Within transition-state theory on ωB97M-V//r2SCAN+rVV10, the reaction Si-H* + Hf(OtBu)4 → Si-OtBu* + HfH(OtBu)3 (Hf(OtBu)4 = tetrakis(tert-butoxo)hafnium) on H-terminated 4H-SiC(0001) (one H per surface Si atom) (1.56 nm² cell, gas at 10 Pa) (remark: r2SCAN+rVV10 missed its lab check on sticking probabilities; a lower path may exist; on the hexagonally stacked one of this polytype's two terraces; with estimated vibrations) is found to have a log10 of the rate constant of the reaction from the adsorbed state in s⁻¹ (250 °C) of -18.8.
The reaction F* + Hf(MeCp)2Me(OMe) → OMe* + Hf(MeCp)2MeF (Hf(MeCp)2Me(OMe) = methoxo(methyl)bis(methylcyclopentadienyl)hafnium) on amorphous Si3N4 bearing 4.3 fluorine atoms and 4.3 NH groups per square nanometer (1.16 nm² cell, gas at 10 Pa) was studied in transition-state theory on rev-vdW-DF2//r2SCAN+rVV10 (remark: this method missed its lab check on sticking probabilities; a higher saddle may lie on the way; its edge-sharing tetrahedra may be unusually reactive; one patch of a glass that a learned potential made; the slab has a lower form), where its log10 of the rate constant of the reaction from the adsorbed state in s⁻¹ (250 °C) equals -0.4.
Within transition-state theory on rev-vdW-DF2//r2SCAN+rVV10, the reaction [C5H14NSi]* + Si(OH)(OtBu)3 → OH* + [C5H14NSi]Si(OtBu)3* (Si(OH)(OtBu)3 = tris(tert-butoxy)(hydroxy)silane) at a full inhibitor layer of (dimethylamino)trimethylsilane (bound by SiMe3(NMe2) → SiC5H14N* + ½ H2; 2.0 per nm²), less one molecule per cell, on bare W(110) (1.48 nm² cell, gas at 10 Pa) (remark: not checked against measurements; from a constrained structure, not a true saddle; with estimated vibrations) is found to have a log10 of the rate constant of the reaction from the adsorbed state in s⁻¹ (250 °C) of -22.8.
The reaction O-H* + HfCp(NMe2)3 → O-Hf(NMe2)3* + CpH (HfCp(NMe2)3 = (cyclopentadienyl)tris(dimethylamido)hafnium) on wurtzite-type CoO(0001) surface with a bridging OH coverage of 5.7 nm⁻² (model of the native oxide of Co) (1.40 nm² cell, gas at 10 Pa) was studied in transition-state theory on optB88-vdW//r2SCAN+rVV10 (remark: r2SCAN+rVV10 missed its lab check on sticking probabilities; a higher saddle may lie on the way; a lower path may exist; includes a rearrangement of the surface; this method nearly closes the oxide's gap; with estimated vibrations), where its log10 of the rate constant of the reaction from the adsorbed state in s⁻¹ (250 °C) equals 5.6.
The reaction [CH3O3S]* + MoCl5 → Cl* + [CH3O3S]MoCl4* at a full inhibitor layer of methanesulfonic acid (bound by MeSO3H → CH3SO3* + ½ H2; 5.6 per nm²), less one molecule per cell, on bare TiN(100) surface (1.78 nm² cell, gas at 10 Pa) was studied in transition-state theory on optB88-vdW//r2SCAN+rVV10 (remark: not checked against measurements; each molecule is taken to wait as the bound ion; from a constrained structure, not a true saddle; the adsorbed precursor is ionized, so this holds only at about one per cell; with estimated vibrations), where its log10 of the rate constant of the reaction from the adsorbed state in s⁻¹ (400 °C) equals -19.6.
The reaction O-H* + Ru(EtCp)(dmpd) → O-Ru(dmpd)* + EtCpH (Ru(EtCp)(dmpd) = (2,4-dimethylpentadienyl)(ethylcyclopentadienyl)ruthenium) on a-Al2O3 (7.2 OH/nm²) (1.11 nm² cell, gas at 10 Pa) was studied in transition-state theory on optB88-vdW//r2SCAN+rVV10 (remark: r2SCAN+rVV10 missed its lab check on sticking probabilities; crowded by its periodic images; one patch of a glass that a learned potential made; the slab has a lower form), where its log10 of the rate constant of the reaction from the adsorbed state in s⁻¹ (250 °C) equals -1.7.
The reaction [C5H4N]H* + MoO2Cl2 → [C5H4N]MoO2Cl* + HCl at a full inhibitor layer of pyridine (bound by pyridine → C5H4N* + H*; 2.0 per nm²) on amorphous MoO3 with 4.1 OH per nm² (a model of molybdenum's native oxide) (1.46 nm² cell, gas at 10 Pa) was studied in transition-state theory on optB88-vdW//r2SCAN+rVV10 (remark: not checked against measurements; a structure isn't fully relaxed; from a constrained structure, not a true saddle; its electronic state is in doubt; one patch of a glass that a learned potential made; with estimated vibrations), where its log10 of the rate constant of the reaction from the adsorbed state in s⁻¹ (400 °C) equals 3.3.
Within transition-state theory on rev-vdW-DF2//r2SCAN+rVV10, the reaction MoCl5 → MoCl4* + Cl* at a full inhibitor layer of butanethiol (bound by BuSH → C4H9S* + ½ H2; 6.5 per nm²) on bare NiAl(110) (0.92 nm² cell, gas at 10 Pa) (remark: not checked against measurements; a higher saddle may lie on the way; a surface atom is drawn up, over an unknown barrier; an unconfirmed saddle; the adsorbed precursor is ionized, so this holds only at about one per cell; the inhibitors move aside, over an unknown barrier; with estimated vibrations) is found to have a log10 of the rate constant of the reaction from the adsorbed state in s⁻¹ (400 °C) of -2.7.
The reaction Hf(NMe2)4 → C8H23HfN4* + H* (by C-H scission, on the surface's metal atoms; Hf(NMe2)4 = tetrakis(dimethylamido)hafnium) at a full inhibitor layer of butanethiol (bound by BuSH → C4H9S* + ½ H2; 5.0 per nm²) on (110) face of molybdenum with a half monolayer of atomic oxygen adsorbed in threefold hollow positions (2×1 periodicity) (1.82 nm² cell, gas at 10 Pa) was studied in transition-state theory on optB88-vdW//r2SCAN+rVV10 (remark: not checked against measurements; a higher saddle may lie on the way; an unconfirmed saddle; its electronic state is in doubt; with estimated vibrations), where its log10 of the rate constant of the reaction from the adsorbed state in s⁻¹ (250 °C) equals -27.9.
The reaction O-H* + Ru(PhEt)(Et-chd) → O-Ru(Et-chd)(PhEt·H)* (Ru(PhEt)(Et-chd) = (1-ethyl-1,4-cyclohexadiene)(ethylbenzene)ruthenium) on a-InGaZnO4 (6.9 OH/nm²) (1.16 nm² cell, gas at 10 Pa) was studied in transition-state theory on HSE06-D3(BJ)//r2SCAN+rVV10 (remark: r2SCAN+rVV10 missed its lab check on sticking probabilities; a higher saddle may lie on the way; a lower path may exist; an unconfirmed saddle; crowded by its periodic images; from a constrained structure, not a true saddle; one patch of a glass that a learned potential made; the slab has a lower form; with estimated vibrations), where its log10 of the rate constant of the reaction from the adsorbed state in s⁻¹ (250 °C) equals -2.4.
The reaction O-[C3H9Si]* + Hf(OtBu)4 → O-Hf(OtBu)3* + [C3H9Si]OtBu (Hf(OtBu)4 = tetrakis(tert-butoxo)hafnium) at a full inhibitor layer of (dimethylamino)trimethylsilane (bound by SiMe3(NMe2) + H* → SiC3H9* + C2H7N; 2.5 per nm²) on a-HfO2 (6.7 OH/nm²) (1.19 nm² cell, gas at 10 Pa) was studied in transition-state theory on optB88-vdW//r2SCAN+rVV10 (remark: not checked against measurements; crowded by its periodic images; one patch of a glass that a learned potential made; with estimated vibrations), where its log10 of the rate constant of the reaction from the adsorbed state in s⁻¹ (250 °C) equals -8.9.
Within transition-state theory on rev-vdW-DF2//r2SCAN+rVV10, the reaction O-H* + MoF6 → O-MoF5* + HF (with that O pulled off the surface in the product's settled form) on hydroxylated (0001) face of hexagonal La2O3 at an areal OH density of 10.0 nm⁻² (1.20 nm² cell, gas at 10 Pa) (remark: this method missed its lab check on sticking probabilities; a higher saddle may lie on the way; an unconfirmed saddle; an upper limit; includes a surface proton's move; the slab has a lower form; the surface has many forms, and lower ones may exist) is found to have a log10 of the rate constant of the reaction from the adsorbed state in s⁻¹ (250 °C) of -4.5.